DFT results

[LDA] tetragonal TiZrBa2O6 [No. 123], +1% uniaxial strain parallel to [110]: E(ε) − E(0) = 1.011 meV/atom, uniaxial stress (tension positive) = 2.664 GPa
[EAM (force field)] tetragonal Au7Fe [No. 139], +2% uniaxial strain parallel to [110]: E(ε) − E(0) = 1.269 meV/atom, uniaxial stress (tension positive) = 1.277 GPa
[GFN1-xTB (tight binding)] monoclinic Nb7Zr [No. 10], -2.25% (100) biaxial strain (remark: doubtful: the cell isn't fully relaxed): E(ε) − E(0) = 11.29 meV/atom, average in-plane normal stress (+ tensile, − compressive) = -3.223 GPa
[PBEsol] tetragonal SnPb2Se2Te [No. 107], -0.75% uniaxial strain parallel to [100]: E(ε) − E(0) = 0.283 meV/atom, uniaxial stress (tension positive) = -0.397 GPa
[PET-OMat-S (machine-learned potential)] orthorhombic ZnPt3O6 [No. 65], +0.5% uniaxial strain parallel to [100]: E(ε) − E(0) = 0.234 meV/atom, uniaxial stress (tension positive) = 1.239 GPa
[PBE+D3(BJ)] orthorhombic PbSrSiGeO6 [No. 47], -1.5% (001) biaxial strain: E(ε) − E(0) = 6.911 meV/atom, average in-plane normal stress (+ tensile, − compressive) = -6.950 GPa
[PBEsol] Ti2Si3C5 [R3m], +2.4% biaxial strain in the (0001) plane, other dimensions held: E(ε) − E(0) = 18.50 meV/atom, average in-plane normal stress (+ tensile, − compressive) = 10.46 GPa
[PBEsol] ScGe2SbS5, two-dimensional (2D) nanosheet, biaxial in-plane strain ε = +1%: E(ε) − E(0) = 1.610 meV/atom, mean in-plane stress (σxx + σyy)/2 (negative in compression) = 1.828 N/m
[MACE-MPA-0 (machine-learned potential)] HfCoGa5 [P4/mmm], +1% biaxial strain in the (001) plane: E(ε) − E(0) = 1.716 meV/atom, average in-plane normal stress (+ tensile, − compressive) = 1.688 GPa
[PET-OMat-S+D3(BJ) (machine-learned potential)] trigonal AlIn2SbAs2 [No. 156], +0.8% (0001) biaxial strain: E(ε) − E(0) = 1.121 meV/atom, average in-plane normal stress (+ tensile, − compressive) = 0.766 GPa
[PET-OMAD-S (machine-learned potential)] orthorhombic Ti2NF2Cl [No. 47], -2% uniaxial strain parallel to [010]: E(ε) − E(0) = 5.679 meV/atom, uniaxial stress (tension positive) = -6.757 GPa
[PBEsol] orthorhombic InNi2Sb [No. 31], shear strain of +5.4% between the [001] and [010] directions: E(ε) − E(0) = 8.172 meV/atom, τ_shear = 2.904 GPa
[GFN1-xTB (tight binding)] δ′-Ti2N, +2% (100) biaxial strain: E(ε) − E(0) = 4.332 meV/atom, average in-plane normal stress (+ tensile, − compressive) = 2.829 GPa
[SevenNet-l3i5 (machine-learned potential)] rhombohedral ordered In0.25Al0.75As [No. 160], +1.6% biaxial strain in (0001), no Poisson relaxation: E(ε) − E(0) = 5.603 meV/atom, average in-plane normal stress (+ tensile, − compressive) = 2.159 GPa
[TPSS] Al2AsSb [R3m], +2% biaxial strain in the (11-20) plane: E(ε) − E(0) = 8.018 meV/atom, average in-plane normal stress (+ tensile, − compressive) = 2.403 GPa
[MACE-MPA-0 (machine-learned potential)] orthorhombic ordered CrSe0.5Te0.5 [No. 31], +2.4% uniaxial deformation along [100], cell otherwise fixed: E(ε) − E(0) = 2.827 meV/atom, uniaxial stress (tension positive) = 1.782 GPa
[non-SCC DFTB (tight binding)] orthorhombic SiO2 [No. 20], -1% (001) biaxial strain: E(ε) − E(0) = 0.628 meV/atom, average in-plane normal stress (+ tensile, − compressive) = -0.720 GPa
[MACE-MPA-0 (machine-learned potential)] monoclinic MoNbZrN3 [No. 11], +1% uniaxial strain parallel to [001] (remark: doubtful: it relaxed to a cell whose proportions differ from the given one's by over 8%): E(ε) − E(0) = 1.059 meV/atom, uniaxial stress (tension positive) = 3.045 GPa
[LDA] tetragonal CdRbSb [No. 129], -1.2% (001) biaxial strain: E(ε) − E(0) = 1.629 meV/atom, average in-plane normal stress (+ tensile, − compressive) = -0.698 GPa
[MACE-MPA-0 (machine-learned potential)] monoclinic HgCd5S3Se3 [No. 8], +2% (001) biaxial strain: E(ε) − E(0) = 3.672 meV/atom, average in-plane normal stress (+ tensile, − compressive) = 1.031 GPa
[optB86b-vdW] trigonal Al2NP [No. 156], -1.5% (10-10) biaxial strain: E(ε) − E(0) = 5.337 meV/atom, average in-plane normal stress (+ tensile, − compressive) = -3.772 GPa
[Stillinger-Weber (force field)] CdHgZn2S4 [P3m1], +1.2% biaxial strain in the (0001) plane: E(ε) − E(0) = 2.900 meV/atom, average in-plane normal stress (+ tensile, − compressive) = 1.711 GPa
[PET-MAD-S 1.6+D3(BJ) (machine-learned potential)] rhombohedral BiSbSTe2 [No. 160], -1% (0001) biaxial strain: E(ε) − E(0) = 1.372 meV/atom, average in-plane normal stress (+ tensile, − compressive) = -0.760 GPa
[RPBE] zinc-blende AlSb, +1.5% (111) biaxial strain: E(ε) − E(0) = 4.530 meV/atom, average in-plane normal stress (+ tensile, − compressive) = 1.531 GPa